DFT results

## rhombohedral ordered Na₀.₅Li₀.₅TaO₃ [R3, rhombohedral]
DFT-PBE results
effective mass of electrons: 0.91 m_0

## monoclinic HfZrTiSiO₈ [P2, monoclinic]
DFT-PBEsol results
effective mass of electrons: 1.03 m_0

## orthorhombic Sr₃ZrSn₂O₉ [Cmmm, orthorhombic]
PW91 results
effective mass of electrons: 0.29 m_0

## Li4NF [I41/a]
PBEsol+D3 results
effective mass of electrons: 0.47 m_0

## Y2ScAl2InN6 [C2/m]
vdW-DF-C09 results
effective mass of electrons: 0.44 m_0

## triclinic ordered Ga₀.₂Al₀.₈As₀.₄P₀.₆ [P1, triclinic]
PBE+D3(BJ) results
remark: doubtful
effective mass of electrons: 0.33 m_0

## orthorhombic ordered GaP₀.₄As₀.₆ [Imm2, orthorhombic]
DFT-PBEsol results
effective mass of electrons: 0.06 m_0

## orthorhombic ordered Sn₀.₅Si₀.₂₅Ge₀.₂₅O₂ [Immm, orthorhombic]
r2SCAN+rVV10 results
effective mass of electrons: 0.27 m_0

## orthorhombic ordered W₀.₅Mo₀.₅O₃ [Pmn2₁, orthorhombic], nanosheet, N = 2 layers
r2SCAN+rVV10 results
effective mass of electrons: 0.54 m_0

## monoclinic Hf₂AsO₂Cl [P2₁, monoclinic]
DFT-PBE results
effective mass of electrons: 0.94 m_0

## monoclinic ordered In₀.₂₅Ga₀.₇₅Se [Pm, monoclinic]
DFT (LDA) results
effective mass of electrons: 0.07 m_0

## tetragonal HfSnO₄ [P-4m2, tetragonal]
DFT-PBEsol results
effective mass of electrons: 0.29 m_0

## orthorhombic Ga₂AlAs₃ [Cmc2₁, orthorhombic]
DFT-PBEsol results
effective mass of electrons: 0.06 m_0

## monoclinic Sc₅InN₆ [C2/m, monoclinic]
DFT-PBE results
effective mass of electrons: 0.31 m_0

## rhombohedral Bi2Se3 [R-3m], sheet, 2 layers
r2SCAN+D3(BJ) results
effective mass of electrons: 0.12 m_0

## Sb2O2BrI [P4mm], sheet, 2 layers
RPBE+D3 results
effective mass of electrons: 0.22 m_0

## rhombohedral BiSbTe₃ [R3m, rhombohedral], nanosheet, N = 3 layers
PBE+D3(BJ) results
effective mass of electrons: 0.09 m_0

## trigonal cuprous iodide [P3m1, trigonal], nanosheet, 1L
PBE+D3(BJ) results
effective mass of electrons: 0.36 m_0

## kieserite-type ZnH₂SeO₅
DFT-PBE results
effective mass of electrons: 0.49 m_0

## Rb2LiAu3 [P-3m1]
DFT-PBEsol results
remark: doubtful: the gap is so narrow that the bands may be inverted
effective mass of electrons: 0.44 m_0

## AuBr [P42/ncm], sheet, 2 layers
r2SCAN+D3(BJ) results
remark: doubtful
effective mass of electrons: 0.82 m_0

## triclinic ordered Mg₀.₇₅Zn₀.₂₅Cl₂ [P1, triclinic]
DFT-PBEsol results
effective mass of electrons: 0.47 m_0

## trigonal CdPb₂Cl₆ [P-31m, trigonal]
DFT (LDA) results
effective mass of electrons: 0.40 m_0

## monoclinic ordered ScTa₀.₅Nb₀.₅O₄ [Cm, monoclinic]
RPBE results
effective mass of electrons: 1.08 m_0

## orthorhombic AgMg₂GaSe₂S₂ [Pmn2₁, orthorhombic]
DFT-r2SCAN results
effective mass of electrons: 0.21 m_0

## monoclinic ordered NaTa₀.₅Nb₀.₅O₃ [C2, monoclinic]
DFT-PBE results
remark: doubtful
effective mass of electrons: 2.53 m_0

## CdHg2Zn5S8 [Pm]
DFT (LDA) results
effective mass of electrons: 0.12 m_0

## triclinic CaCd₃C₄O₁₂ [P-1, triclinic]
DFT-PBE results
effective mass of electrons: 0.71 m_0

## orthorhombic ordered In₀.₇₅Al₀.₂₅P₀.₇₅Sb₀.₂₅ [Pmm2, orthorhombic]
DFT-PBEsol results
effective mass of electrons: 0.05 m_0

## SnBiSbTe4 [R-3m]
rVV10 results
remark: doubtful: the gap is so narrow that the bands may be inverted
effective mass of electrons: 0.10 m_0

## rhombohedral ScIn₂GaO₆ [R3, rhombohedral]
DFT-PBEsol results
effective mass of electrons: 0.27 m_0

## monoclinic ordered GaSe₀.₅S₀.₅ [Cm, monoclinic], nanosheet, N = 2 layers
r2SCAN+D3(BJ) results
remark: doubtful
effective mass of electrons: 0.40 m_0